Calculated properties

r2SCAN+rVV10 gives C14H12F2MnO6 (P21/c, no. 14) an elastic shear modulus of 7.1 GPa, an elastic modulus (E) of 19.1 GPa, a Poisson ratio of 0.35, a crystal density of 1.83 g/cm^3, a bulk modulus under hydrostatic loading of 18.4 GPa and a universal anisotropy factor AU of 2.5.
r2SCAN predicts that intermetallic Sr3Rh4Zn4 (I-43m, no. 217) has an elastic shear modulus of 36.9 GPa, an elastic modulus (E) of 96.2 GPa, a Poisson ratio of 0.30, a crystal density of 6.71 g/cm^3, a bulk modulus under hydrostatic loading of 81.5 GPa and a universal anisotropy factor AU of 0.03.